DFT results

crystal; symmetry; system; functional; result; lab value
PbLaBi₄OSe₈; Cm; -; r2SCAN+rVV10; "crystal density 7.32 g/cm³; E_compound − E_competing phases 117 meV per atom; E_coh per atom 3.63 eV atom⁻¹; density of states at the Fermi level 0.31 per eV per atom"; -
CuMn₂AlO₆; P1; -; r2SCAN+U; "crystal density 5.15 g/cm³; E_compound − E_competing phases 33 meV per atom"; -
La₄Si₃; I4̄3d; -; r2SCAN+rVV10; "crystal density 5.28 g/cm³; E_compound − E_competing phases -13 meV per atom; E_coh per atom 5.25 eV atom⁻¹; density of states at the Fermi level 0.03 per eV per atom"; -
SbAsO4; P21/m; -; r2SCAN+D4; crystal density 4.88 g/cm³; -
Cu₃Ta₇O₁₉; P6₃/m; ISPIN = 1; r2SCAN; "crystal density 8.61 g/cm³; E_coh per atom 6.86 eV atom⁻¹"; -
Mg₄FeRh₆P₆; Im3̄m; -; r2SCAN; "crystal density 6.73 g/cm³; E_compound − E_competing phases 38 meV per atom; E_coh per atom 4.55 eV atom⁻¹; density of states at the Fermi level 0.24 per eV per atom"; -
BiInSn₆Te₈; Pm; -; r2SCAN; "crystal density 6.49 g/cm³; E_compound − E_competing phases 32 meV per atom; E_coh per atom 2.91 eV atom⁻¹; density of states at the Fermi level 0.05 per eV per atom"; -
Si₂Se₃; R3̄; -; optB86b-vdW; "crystal density 3.71 g/cm³; E_compound − E_competing phases 10 meV per atom"; -
Sc₃HfN₄; R3̄m; -; r2SCAN; "crystal density 6.71 g/cm³; E_compound − E_competing phases 20 meV per atom; E_coh per atom 6.86 eV atom⁻¹; density of states at the Fermi level 0.15 per eV per atom"; -
Bi₃O₄Cl; I23; -; r2SCAN; "crystal density 7.93 g/cm³; E_compound − E_competing phases 51 meV per atom; E_coh per atom 3.74 eV atom⁻¹"; -
BaY₄AcO₈; Pmn2₁; -; r2SCAN; "crystal density 6.53 g/cm³; E_compound − E_competing phases 77 meV per atom; E_coh per atom 6.74 eV atom⁻¹; density of states at the Fermi level 0.10 per eV per atom"; -
CuAg₃Zn₂; C2/m; -; r2SCAN; "crystal density 9.42 g/cm³; E_compound − E_competing phases 65 meV per atom; E_coh per atom 2.57 eV atom⁻¹; density of states at the Fermi level 0.26 per eV per atom"; -
β-InSe; P63/mmc; -; r2SCAN+rVV10; "crystal density 5.47 g/cm³; E_compound − E_competing phases -42 meV per atom; E_coh per atom 3.32 eV atom⁻¹"; density = 5.55 g/cm³ (hexagonal)
La₂ThScNi₄; Pmm2; -; r2SCAN; "crystal density 7.80 g/cm³; E_compound − E_competing phases 23 meV per atom; E_coh per atom 4.90 eV atom⁻¹; density of states at the Fermi level 0.78 per eV per atom"; -
Ge7Si8SeS32; P2; -; r2SCANh; crystal density 2.72 g/cm³; -
TlCuO₂; R3̄m; -; r2SCAN; "crystal density 8.15 g/cm³; E_compound − E_competing phases 106 meV per atom; E_coh per atom 3.57 eV atom⁻¹; density of states at the Fermi level 0.26 per eV per atom"; -
LiSbO₂; C2/c; -; optB86b-vdW; "crystal density 4.39 g/cm³; E_compound − E_competing phases 48 meV per atom"; -
Sr(NO₃)₂; Pa3̄; -; r2SCAN; "crystal density 3.00 g/cm³; E_compound − E_competing phases -354 meV per atom; E_coh per atom 4.33 eV atom⁻¹"; density = 2.99 g/cm³ (288 to 298 K)
Zr₂SnN₄; Fd3̄m; -; r2SCAN+rVV10; "crystal density 6.29 g/cm³; E_compound − E_competing phases 53 meV per atom; E_coh per atom 6.15 eV atom⁻¹; density of states at the Fermi level 0.01 per eV per atom"; -
Li₂PrAlO₄; I4̄2m; -; LDA; crystal density 4.85 g/cm³; -
Ni₂PtSi₆; C2/c; -; r2SCAN; "crystal density 6.32 g/cm³; E_compound − E_competing phases 27 meV per atom; E_coh per atom 5.14 eV atom⁻¹; density of states at the Fermi level 0.27 per eV per atom"; -
CsAsSe₂; P2₁/c; -; r2SCAN; "crystal density 4.29 g/cm³; E_compound − E_competing phases -12 meV per atom; E_coh per atom 2.91 eV atom⁻¹"; -
OsAs2Se; Pnnm; -; r2SCAN; "crystal density 9.34 g/cm³; E_compound − E_competing phases 167 meV per atom; E_coh per atom 4.20 eV atom⁻¹"; -
SrYSc₄Ga₂Si₂S₂; Pmmn; -; PBEsol; "crystal density 4.26 g/cm³; E_compound − E_competing phases 19 meV per atom; density of states at the Fermi level 0.50 per eV per atom"; -